Simulation summary

Sc<sub>2</sub>CoNiGa (Imm2)
functional: DFT (r2SCAN)
magnitude of the Co quadrupole coupling constant: 39.7 MHz
highest NQR transition frequency for Co: 8.16 MHz
principal EFG component V<sub>zz</sub> at the Ni site: 5.96 ×10²¹ V/m²
nickel electric field gradient (EFG) asymmetry parameter: 0.42
magnitude of the Ni quadrupole coupling constant: 23.4 MHz
highest NQR transition frequency for Ni: 12.0 MHz

Sc<sub>3</sub>ZrTi<sub>2</sub>N<sub>6</sub> (C2/m)
functional: DFT (r2SCAN)
magnitude of the Ti quadrupole coupling constant: 3.44 MHz
highest NQR transition frequency for Ti: 0.735 MHz

KSrAsO<sub>4</sub>·8H<sub>2</sub>O (I4<sub>1</sub>md)
functional: DFT (r2SCAN)
magnitude of the Sr quadrupole coupling constant: 27.1 MHz
highest NQR transition frequency for Sr: 4.18 MHz
principal EFG component V<sub>zz</sub> at the As site: 1.53 ×10²¹ V/m²
arsenic electric field gradient (EFG) asymmetry parameter: 0.75
magnitude of the As quadrupole coupling constant: 11.5 MHz
highest NQR transition frequency for As: 6.26 MHz

Li<sub>2</sub>CaMg<sub>2</sub>Si<sub>2</sub> (R-3m)
functional: DFT (r2SCAN)
magnitude of the Ca quadrupole coupling constant: 0.987 MHz
highest NQR transition frequency for Ca: 0.211 MHz
principal EFG component V<sub>zz</sub> at the Mg site: -0.55 ×10²¹ V/m²
magnesium electric field gradient (EFG) asymmetry parameter: 0.00
magnitude of the Mg quadrupole coupling constant: 2.63 MHz
highest NQR transition frequency for Mg: 0.788 MHz

SrHgO<sub>2</sub> (R-3m)
functional: DFT (r2SCAN)
magnitude of the O quadrupole coupling constant: 8.30 MHz
highest NQR transition frequency for O: 2.49 MHz

CsMgAlH<sub>6</sub> (Imma)
functional: DFT (r2SCAN)
magnitude of the Mg quadrupole coupling constant: 6.32 MHz
highest NQR transition frequency for Mg: 1.89 MHz
principal EFG component V<sub>zz</sub> at the Al site: 1.84 ×10²¹ V/m²
aluminum electric field gradient (EFG) asymmetry parameter: 0.01
magnitude of the Al quadrupole coupling constant: 6.53 MHz
highest NQR transition frequency for Al: 1.96 MHz

Ni3AlB (P63/mmc)
functional: DFT (r2SCAN)
magnitude of the Al quadrupole coupling constant: 11.7 MHz
highest NQR transition frequency for Al: 3.51 MHz
principal EFG component V<sub>zz</sub> at the B site: 0.74 ×10²¹ V/m²
boron electric field gradient (EFG) asymmetry parameter: 0.00
magnitude of the B quadrupole coupling constant: 0.722 MHz
highest NQR transition frequency for B: 0.361 MHz

Rb<sub>2</sub>HfO<sub>3</sub> (Cmcm)
functional: DFT (r2SCAN)
magnitude of the Hf quadrupole coupling constant: 1101 MHz
highest NQR transition frequency for Hf: 213 MHz

CrFe<sub>14</sub>Co (Cmmm)
functional: DFT (r2SCAN)
magnitude of the Co quadrupole coupling constant: 37.2 MHz
highest NQR transition frequency for Co: 7.94 MHz

La<sub>2</sub>Mg<sub>6</sub>Zn<sub>3</sub> (P-62m)
functional: DFT (r2SCAN)
magnitude of the Zn quadrupole coupling constant: 5.41 MHz
highest NQR transition frequency for Zn: 1.62 MHz

SrLaCuTe<sub>2</sub>Se (Cmcm)
functional: r2SCAN+rVV10
magnitude of the La quadrupole coupling constant: 16.1 MHz
highest NQR transition frequency for La: 3.44 MHz
principal EFG component V<sub>zz</sub> at the Cu site: -0.97 ×10²¹ V/m²
copper electric field gradient (EFG) asymmetry parameter: 0.36
magnitude of the Cu quadrupole coupling constant: 5.15 MHz
highest NQR transition frequency for Cu: 2.63 MHz

TiNbAs (Pnma)
functional: DFT (r2SCAN)
magnitude of the Nb quadrupole coupling constant: 36.4 MHz
highest NQR transition frequency for Nb: 5.81 MHz
principal EFG component V<sub>zz</sub> at the As site: 6.74 ×10²¹ V/m²
arsenic electric field gradient (EFG) asymmetry parameter: 0.37
magnitude of the As quadrupole coupling constant: 50.7 MHz
highest NQR transition frequency for As: 25.9 MHz

CuInSeS (R3m)
functional: DFT (r2SCAN)
magnitude of the In quadrupole coupling constant: 190 MHz
highest NQR transition frequency for In: 31.6 MHz
principal EFG component V<sub>zz</sub> at the Se site: 24.5 ×10²¹ V/m²
selenium electric field gradient (EFG) asymmetry parameter: 0.00
principal EFG component V<sub>zz</sub> at the S site: -4.22 ×10²¹ V/m²
sulfur electric field gradient (EFG) asymmetry parameter: 0.00

SrMg<sub>14</sub>NiO<sub>16</sub> (P4/mmm)
functional: r2SCAN+U
magnitude of the Ni quadrupole coupling constant: 11.5 MHz
highest NQR transition frequency for Ni: 5.76 MHz

Ca<sub>2</sub>PdPt<sub>3</sub>Si<sub>4</sub> (P-4m2)
functional: DFT (r2SCAN)
magnitude of the Pd quadrupole coupling constant: 92.6 MHz
highest NQR transition frequency for Pd: 27.8 MHz

EuCrO4 (I41/amd)
functional: DFT (r2SCAN)
magnitude of the O quadrupole coupling constant: 2.21 MHz
highest NQR transition frequency for O: 0.662 MHz